HSE06 predicts that Ba<sub>2</sub>IrO<sub>6</sub>Sr (Fm-3m, cubic) has a calculated least direct gap of 1.93 eV. r²SCAN predicts that Ag<sub>4</sub>Ba<sub>2</sub>MgZn<sub>3</sub> (P-4m2, tetragonal) has a states at the Fermi level per eV per atom of its element (Ba 5d) of 0.78, a states at the Fermi level per eV per atom of its element (Ag 4d) of 0.030 and a states at the Fermi level per eV per atom of its element (Zn 3d) of 0.004. r²SCAN gives Li<sub>2</sub>S<sub>6</sub>U<sub>2</sub>Zr (C2/m, monoclinic) a nearest neighbours (Li–S) of 2.58 Å, a nearest neighbours (Zr–S) of 2.59 Å and a nearest neighbours (U–S) of 2.76 Å. r²SCAN gives CaGeTa (P4/nmm, tetragonal) a calculated band gap of 0.00 eV. r2SCAN with spin–orbit coupling gives C<sub>11</sub>H<sub>7</sub>ClFN<sub>3</sub>O (Cc, monoclinic) a r2SCAN gap with the coupling of 2.52 eV. r²SCAN predicts that MnO<sub>6</sub>PbTl<sub>2</sub> (R3, rhombohedral) has an electron mass (in the ab plane) of 0.83 m_e and an electron mass (along c) of 0.56 m_e. r²SCAN predicts that CrPdZr<sub>2</sub> (P4/mmm, tetragonal) has a log moment slope with log volume of 2.93 and a hydrostatic bulk modulus of 117 GPa. r2SCAN+rVV10 gives C<sub>9</sub>H<sub>11</sub>ClN<sub>6</sub>O<sub>2</sub> (P2<sub>1</sub>, monoclinic) an energy above hull of 302 meV/atom, a cohesive energy of 4.66 eV/atom and a density of 1.61 g/cm³. r2SCAN+U+rVV10 gives NaPbMnCl6 (C2) a calculated band gap of 0.49 eV. r²SCAN gives GeMn<sub>4</sub>V<sub>3</sub> (Pmmm, orthorhombic) (remark: metallic, and in good metals electrons carry most of the heat) a bulk over shear modulus of 1.36, a longitudinal sound speed of 5.52 km/s, a transverse sound speed of 3.37 km/s, a mean sound speed of 3.72 km/s, a Debye temperature of 462 K and a minimum lattice thermal conductivity of 1.2 W/(m K). r²SCAN predicts that the 193Ir Mössbauer spectrum of CoIr<sub>3</sub> (P4/mmm, tetragonal) has a mean isomer shift against Ir metal of 0.26 mm/s. r2SCAN+rVV10 gives C<sub>14</sub>H<sub>14</sub>CdCl<sub>2</sub>N<sub>2</sub>O<sub>4</sub> (P-1, triclinic) a field gradient Vzz (Cd) of -3.56 ×10²¹ V/m² and a field gradient's asymmetry (Cd) of 0.80.